| Compound | Space group | Case | Theory | Remark | Result |
|---|---|---|---|---|---|
| AgTlSiSe₄ | I4̄ | - | hybrid DFT (HSE06) | - | mean electron mass 0.20 electron masses |
| Al₄NP₂As | Pmm2 | - | DFT-PBEsol | doubtful | static permittivity 13 |
| β-InSe | - | under uniaxial strain of -1% in the [0001] direction | rVV10 | - | energy relative to the unstrained cell 0.336 meV/atom; uniaxial stress, positive in tension -0.371 GPa |
| IrCu₅ | R32 | - | DFT (r2SCAN) | - | density 11.69 g/cm³; mean distance to the nearest neighbour 2.569 Å; lattice constant a 4.451 Å; lattice constant c 12.67 Å; mean distance from the Ir site to its 12 nearest neighbours 2.575 Å |
| V₆Ga₂C | I4/mmm | - | PET-MAD-S 1.6 (machine-learned potential) | - | volume 13 Å³ per atom |
| ordered Mg₀.₅Hg₀.₅Se₀.₅Te₀.₅ | P3m1 | - | PET-MAD-S 1.6 (machine-learned potential) | without LO-TO splitting | top optical phonon 311 cm⁻¹ |
| Ti₂Nb₅ | C2/m | - | MACE-MPA-0 (machine-learned potential) | - | lowest optical phonon at the zone centre (negative if imaginary) 86.09 cm⁻¹ |
| Sn4Se3SC4N4F4 | Pm | +0.75% biaxial strain in the (001) plane | hybrid DFT (HSE06) | - | calculated band gap 3.3 eV |
| RbKCl2F12 | R-3 | +2% biaxial strain in the (11-20) plane, other dimensions held | DFT-PBEsol | - | calculated band gap 3.3 eV |
| ScGe₃O₆H₃ | R3m | under an applied pressure of 1.5 GPa | BLYP | - | calculated band gap 1.9 eV |
| W₈Pt | I4/mmm | - | GAM | - | density of states within about 0.2 eV of the Fermi level 0.753 states/eV per atom |
| Au₃AsSeS₂ | Cm | - | DFT (LDA) | doubtful | density of states within about 0.2 eV of the Fermi level 0.089 states/eV per atom |
| Al4InP2Sb3 | Imm2 | - | DFT (r2SCAN) | - | volume 27 Å³ per atom |
| CsIF₆ | R3̄m | - | DFT-PBEsol | - | volume 21 Å³ per atom |
| C₇H₇ClN₂S | P1̄ | under an applied pressure of 2 GPa | HSEsol | doubtful | hole mass (harmonic mean over directions) 2.203 m_e |
| SrGa₂ | P6/mmm | under uniaxial strain of +3% in the [11̄00] direction | PBEsol+D3(BJ) | doubtful | energy relative to the unstrained cell 7.655 meV/atom |